Computed values

| Formula | Case | Method | Remark | Shortest bond length Al-O [Å] | Longest bond length Al-O [Å] | Bond length Al-N (to the adsorbate) [Å] |
|---|---|---|---|---|---|---|
| amorphous Al2O3 with 7.2 OH per nm² | surface Al atom (bonded to 5 O, and to N of the adsorbate; 1.9 Å below the adsorbate-free surface's top heavy atom) beside reacted Al(NMe2)3 (turned into C6H19AlN3 (with H from the slab, on Al and O)), coverage 0.90 per nm² | r2SCAN+rVV10 | one small patch, and a learned potential made the glass; the surface is metastable, as it has a lower form; other products may be lower | 1.83 | 2.12 | 2.10 |